{"compound": "monoclinic Au1 Sn1", "space_group": "P21/m", "method": "DFT-HSE06", "lowest zone-center optical phonon frequency (negative if imaginary) [cm-1]": 41.16}
{"compound": "tetragonal Ag1 Pd2 W1", "space_group": "P4/mmm", "system": "ε_biax = +0.75% in the (001) plane", "method": "DFT-HSE06", "lowest zone-center optical phonon frequency (negative if imaginary) [cm-1]": 90.09}
{"compound": "tetragonal Co3 Ti1 Zn2", "space_group": "P4/mmm", "method": "HSEsol", "lowest zone-center optical phonon frequency (negative if imaginary) [cm-1]": 145.8}
{"compound": "LaYTa2O8", "space_group": "C2", "method": "PBE0-1/3", "lowest zone-center optical phonon frequency (negative if imaginary) [cm-1]": 111.7}
{"compound": "tetragonal Mo2 Ru1", "space_group": "I4/mmm", "method": "HSEsol", "lowest zone-center optical phonon frequency (negative if imaginary) [cm-1]": -45.95}
{"compound": "rhombohedral S3 Sn1 Sr1", "space_group": "R-3c", "method": "DFT-PBEsol", "lowest zone-center optical phonon frequency (negative if imaginary) [cm-1]": -78.14}
{"compound": "orthorhombic Ga2 Ru1", "space_group": "Fddd", "system": "ε_biax = +1% in the (100) plane", "method": "DFT-PBEsol", "lowest zone-center optical phonon frequency (negative if imaginary) [cm-1]": 82.60}
{"compound": "orthorhombic Ag1 As1 Mg1 O4", "space_group": "Cmcm", "method": "DFT-PBEsol", "lowest zone-center optical phonon frequency (negative if imaginary) [cm-1]": 51.17, "mean clamped-ion dielectric constant": 4.080, "direction-averaged n(0)": 2.020}
{"compound": "tetragonal C1 Si2 W2 Y1", "space_group": "P4/mmm", "method": "SevenNet-l3i5 (machine-learned potential)", "lowest zone-center optical phonon frequency (negative if imaginary) [cm-1]": 91.31}
{"compound": "SiGeO4", "space_group": "P1", "system": "at 4 GPa", "method": "rigid-ion Morse (force field)", "lowest zone-center optical phonon frequency (negative if imaginary) [cm-1]": 88.79}
{"compound": "orthorhombic La2 Pd1 Si3", "space_group": "Pmm2", "system": "ε_biax = +1% in the (001) plane", "method": "DFT-r2SCAN", "lowest zone-center optical phonon frequency (negative if imaginary) [cm-1]": 84.42}
{"compound": "gamma′-Co4N", "system": "uniaxially strained by -2% along [111]", "method": "DFT-PBEsol", "lowest zone-center optical phonon frequency (negative if imaginary) [cm-1]": 103.4}
{"compound": "tetragonal Ca1 Cu2 Se4 Si1", "space_group": "I-42m", "system": "using the CaCu2SiS4 cell parameters", "method": "DFT-PBEsol", "lowest zone-center optical phonon frequency (negative if imaginary) [cm-1]": -67.87}
{"compound": "Ca4OS3", "space_group": "Pmn21", "system": "+3.6% shear strain between [100] and [010]", "method": "PBE0", "lowest zone-center optical phonon frequency (negative if imaginary) [cm-1]": 48.04}
{"compound": "tetragonal Ag1 Cu8", "space_group": "I4/mmm", "method": "DFT-PBEsol", "lowest zone-center optical phonon frequency (negative if imaginary) [cm-1]": 122.5}
{"compound": "trigonal Al1 Cl1 S1", "space_group": "P3m1", "method": "PET-OMAD-S+D3(BJ) (machine-learned potential)", "lowest zone-center optical phonon frequency (negative if imaginary) [cm-1]": 61.66}